Calculated properties

At the r²SCAN level, the (100) tetragonal Ba-In-Ga compound BaIn2Ga2 surface (space group I4/mmm) (7.1 Å film) shows a surface energy per unit area of 0.7 J/m².
At the SCAN+rVV10 level, the (110) surface of Sc2RuSn (space group P4/mmm) (6.8 Å film) (remark: doubtful: it includes the strain energy of another functional's geometry) shows a surface energy per unit area of 1.7 J/m².